hydroxylated α-cristobalite SiO2(101) (single silanols, 4.9 OH/nm²), C atom (in C4H12NO3Si; bonded to 2 H, O and Si) of the adsorbed product of the step O-SiMe2(NMe2)* + O3 → O-SiMe(NMe2)(CH2-OOOH)* (earlier: SiMe2(NMe2)2 binds at O-H and loses NMe2 as HNMe2), at a coverage of 0.61/nm² by r2SCAN ΔSCF on r2SCAN+rVV10 geometries (remark: not checked against measurements; the product may have lower forms) → C 1s binding energy shift relative to C bonded to 3 H and one Si in gas-phase SiMe2(NMe2)2 1.99 eV, initial-state contribution to the C 1s core-level shift relative to C bonded to 3 H and Si in gas-phase SiMe2(NMe2)2 2.68 eV, final-state screening contribution to the C 1s core-level shift vs C bound to 3 H and one Si in gaseous bis(dimethylamino)dimethylsilane -0.69 eV